Calculated properties

Crystal, Symmetry, Case, Method, Remark, Result
tetragonal BaTiO3, P4mm, Mo on Ba's site, r²SCAN with HSE06 band edges, "further charges may be stable; By its imaginary polar vibration the perfect crystal would distort at 0 K, and these numbers are for the undistorted form", (4+/3+) thermodynamic transition level above the valence band edge 1.89 eV; (4+/3+) thermodynamic transition level below the conduction band edge 1.42 eV; (3+/2+) thermodynamic transition level above the valence band edge 1.99 eV; (3+/2+) thermodynamic transition level below the conduction band edge 1.32 eV
C, Fd-3m, "Ge migration by the vacancy mechanism, diamond-cubic, on C's site, paired with a vacancy of C, charge -2", HSE, -, barrier to long-range migration in three dimensions 8.47 eV; highest transition state energy for dopant hopping 8.47 eV
zinc-blende InP, F-43m, Be on In's site next to C on P's site, r²SCAN, Be_In–C_P(+3) has rearranged away from the named sites, metastable (3+/2+) thermodynamic transition level above the valence band edge 0.03 eV
hexagonal BN, -, "interstitial oxygen (O_i) diffusion, -2 charge state", HSE, -, Em in the (0 0 1) plane 0.34 eV
BiCuPdSe3, P212121, lead-for-bismuth substitution (Pb_Bi), r²SCAN with HSE06 band edges, -, (0/1-) thermodynamic transition level above the valence band edge 0.06 eV; (0/1-) thermodynamic transition level below the conduction band edge 0.95 eV
chalcopyrite CdSnP2, I-42d, "vacancy-mediated cadmium self-diffusion, ion charge: 2, path: the easiest", r²SCAN+rVV10 on a learned potential's paths, -, Em 1.08 eV
ScTaO4, Pnc2, Ti on Ta's site, HSE, -, (1-/2-) thermodynamic transition level above the valence band edge 4.47 eV; (1-/2-) thermodynamic transition level below the conduction band edge 0.77 eV
Be2SnSiAs4, I-4, Si vacancy, r²SCAN with HSE06 band edges, further charges may be stable, number of unpaired electrons in the +1 charge state 1; number of unpaired electrons in the 0 charge state 0.00